Calculated properties

## CdZn₅S₆ (space group R3m), +2% uniaxial strain along [0001]
MACE-MPA-0 (machine-learned potential) results
energy relative to the unstrained cell: 2.834 meV/atom
uniaxial stress, positive in tension: 2.157 GPa

## In3AlP2As2 (space group Cm), +2% biaxial strain in the (001) plane, other dimensions held
vdW-DF-C09 results
hole mass (harmonic mean over directions): 0.094 m_e

## Co₃PtPd₈Ni₄ (space group R3m), at 8 GPa
CHGNet 0.3.0 (machine-learned potential) results
volume: 13.1 Å³ per atom

## SnSi7C8 (space group Pm)
GFN1-xTB (tight binding) results
volume: 11.5 Å³ per atom

## LuYAl₂O₆ (space group R32)
PBE results
electron effective mass: 0.50 electron masses

## YSc₂InN₄ (space group I4/mmm), +2.25% uniaxial strain along [100]
HSE03 results
calculated smallest direct gap: 1.508 eV

## Be3AlPBi2 (space group P-6m2)
r2SCAN results
volume: 20.0 Å³ per atom

## L12 Ni₃Ga
LAK results
density of states within about 0.2 eV of the Fermi level: 0.464 states/eV per atom
mean Fermi velocity: 3.192 10⁵ m/s
spin polarisation near the Fermi level: -43.28 %
largest spin moment on one atom: 0.435 μB

## B2NP (space group P3m1)
r2SCAN results
elastic constant C13: 54.61 GPa
elastic constant C33: 678.5 GPa
elastic constant C44: 176.6 GPa

## TiMoRh₃Co₃ (space group P4mm)
PBEsol results
volume: 12.5 Å³ per atom

## FeSi (space group P6₃/mmc)
PBE results
density of states within about 0.2 eV of the Fermi level: 1.023 states/eV per atom
mean Fermi velocity: 2.780 10⁵ m/s
spin polarisation near the Fermi level: -52.90 %
largest spin moment on one atom: 1.592 μB
energy relative to the P213 structure: 737.1 meV/atom

## Ba₂TaIrO₆ (space group P4/mmm), +1.5% biaxial strain in the (001) plane
r2SCAN results
calculated band gap: 0.00 eV